First-principles data

Task: estimate the PBE+U result for Cu2AlInW4O16 (space group C2) (remark: doubtful: it includes the strain energy of another functional's geometry).
Answer: E_mix (ref. CuInW2O8 and CuAlW2O8, both C2/c) 11.64 meV per atom